First-principles data

| compound | system | functional | remark | reactive adsorption energy relative to the gas-phase molecule (negative = exothermic) [eV] |
|---|---|---|---|---|
| clean monoclinic HfO$_2$(001) substrate after BCl$_3$ adsorption | coverage 0.95 per nm², reacted: split into BCl2 (on Hf and O) and Cl (on Hf), 1 B-Cl bond opened | HSE06-D3//r²SCAN+rVV10 | not checked against measurements; the surface is metastable, as it has a lower form; other products may be lower | -4.80 |
| atomic N adsorbed on α-cristobalite SiO2(101) with 4.9 Si-CH3 per nm² | coverage 0.61 per nm², reacted: CH3N (with CH3 from the surface, on Si) | HSE06-D3//r²SCAN+rVV10 | not checked against measurements; other products may be lower | -3.75 |
| SiCl$_2$ adsorbed on the clean α-Al$_2$O$_3$(0001) surface | coverage 0.73 per nm², reacted: split into Si (on O) and 2 × Cl (on Al), 2 Si-Cl bonds opened | r²SCAN+rVV10 | not checked against measurements | -4.17 |
| 1,3-dimethylimidazol-2-ylidene adsorbed on Si0.5Ge0.5(100)-(2×1), with one H on each dimer atom | coverage 0.82 per nm², reacted: C5H9N2 (with H from the surface, unbound) | rev-vdW-DF2//r²SCAN+rVV10 | not checked against measurements; one random arrangement of the alloy; other products may be lower | -1.22 |
| benzaldehyde adsorbed on Si(100)-(2×1), with one OH and one H on each dimer, and every OH on the same side of the row | coverage 0.85 per nm², reacted: its O on 1 Si, 1 of its C on 1 Si, inserted into a surface bond, and in the surface 1 Si-Si bond opened | ωB97M-V//r²SCAN+rVV10 | not checked against measurements; other products may be lower | -1.95 |
| WF6 adsorbed on bare θ-TaN(0001), ending in Ta | coverage 1.12 per nm², reacted: split into WF4 (on Ta) and 2 × F (on Ta), 2 W-F bonds opened | rev-vdW-DF2 | the same calculation in r2SCAN+rVV10 missed its lab check; the surface is metastable, as it has a lower form; other products may be lower | -5.87 |
| H$_2$O$_2$ adsorbed at the bare (010) face of β-Ga$_2$O$_3$ | coverage 0.73 per nm², reacted: split into O2 (on Ga) and 2 × H (on O), 2 O-H bonds opened | HSE06-D3//r²SCAN+rVV10 | the surface is metastable, as it has a lower form; other products may be lower | -3.21 |
| SiH(NMe2)3 adsorbed on bare Ru(0001) | coverage 0.99 per nm², reacted: split into SiC6H18N3 (on Ru) and H (on Ru), 1 Si-H bond opened | r²SCAN+rVV10 | this method missed its lab check; other products may be lower | -3.79 |
| H$_2$O$_2$ on chlorinated rutile TiO$_2$(110) (2.6 terminal Cl and 2.6 bridging Cl per nm²) | coverage 0.87 per nm², reacted: split into OH (on Ti) and OH (on Cl), 1 O-O bond opened | ωB97M-V//r²SCAN+rVV10 | not checked against measurements; depends on the slab's thickness; other products may be lower | -2.13 |
| AlMe3 on Cl-terminated Ge(100)-(2×1) with one Cl per dimer atom | coverage 0.78 per nm², reacted: split into AlC2H6Cl (with Cl from the surface, on Cl) and CH3 (on Ge), 1 Al-C bond opened | ωB97M-V//r²SCAN+rVV10 | not checked against measurements; counts from the monomer, though the vapour can be largely dimers; other products may be lower | -1.97 |
| TiCl4 adsorbed on GaN(10-10), with one F on each top Ga and one H on each top N | coverage 1.01 per nm², reacted: split into TiFCl3 (with F from the surface, on F) and Cl (on Ga), 1 Ti-Cl bond opened | ωB97M-V//r²SCAN+rVV10 | not checked against measurements; other products may be lower | -1.80 |
| HfI$_4$(ads) on clean Ir(111) | coverage 0.98 per nm², reacted: split into HfI3 (on Ir) and I (on Ir), 1 Hf-I bond opened | rev-vdW-DF2 | the same calculation in r2SCAN+rVV10 missed its lab check; other products may be lower | -3.98 |
| F$_2$(ads) on clean Cu(111) | coverage 1.14 per nm², reacted: split into 2 × F (on Cu), 1 F-F bond opened | RPBE | the same calculation in r2SCAN+rVV10 missed its lab check | -5.25 |
| HCl adsorbed on bare β-Si3N4(0001) | coverage 0.67 per nm², reacted: split into Cl (on Si) and H (on N), 1 Cl-H bond opened | RPBE-D3//r²SCAN+rVV10 | not checked against measurements; the surface is metastable, as it has a lower form; other products may be lower | -3.26 |